First-principles data

DFT-PBEsol predicts that SrAgH in Cmcm has a resistivity at 300 K of a square wire 8 nm wide of 54.7 μΩ cm.
DFT-PBEsol gives PtAl5 in I4/mcm a resistivity at 300 K of a square wire 8 nm wide of 17.2 μΩ cm.
DFT-PBEsol gives Rh2IrZnAl2 in P-3m1 a resistivity at 300 K of a square wire 8 nm wide of 18.3 μΩ cm.
DFT-PBEsol predicts that LaPd2Al3 in P6/mmm has a resistivity at 300 K of a square wire 8 nm wide of 26.9 μΩ cm.
DFT-PBEsol predicts that NiZn in Pmma has a resistivity at 300 K of a square wire 8 nm wide of 16.6 μΩ cm.
DFT-PBEsol gives Zr2CN in R-3m a resistivity at 300 K of a square wire 8 nm wide of 26.1 μΩ cm.
DFT-PBEsol predicts that CaRhH3 in Pm-3m has a resistivity at 300 K of a square wire 8 nm wide of 4.8 μΩ cm.
DFT-PBEsol predicts that HfCo2Si2 in I4/mmm has a resistivity at 300 K of a square wire 8 nm wide of 15.7 μΩ cm.